crystal, space group, functional, remark, result
WNi4, I4/m, TASK, not checked against measurements, ballistic conductance per area (across the (001) plane) 0.761 ×10¹⁵ S/m²; ballistic conductance per area (across the (100) plane) 0.531 ×10¹⁵ S/m²; ballistic conductance per area (across the (110) plane) 0.533 ×10¹⁵ S/m²; ballistic conductance per area (across the (101) plane) 0.704 ×10¹⁵ S/m²; ballistic conductance per area (across the (111) plane) 0.677 ×10¹⁵ S/m²; ballistic conductance per area (mean over all planes) 0.614 ×10¹⁵ S/m²
CaAg2, Imma, r2SCAN, not checked against measurements, ballistic conductance per area (across the (001) plane) 0.478 ×10¹⁵ S/m²; ballistic conductance per area (across the (100) plane) 0.547 ×10¹⁵ S/m²; ballistic conductance per area (across the (010) plane) 0.415 ×10¹⁵ S/m²; ballistic conductance per area (across the (110) plane) 0.542 ×10¹⁵ S/m²; ballistic conductance per area (across the (101) plane) 0.541 ×10¹⁵ S/m²; ballistic conductance per area (across the (011) plane) 0.444 ×10¹⁵ S/m²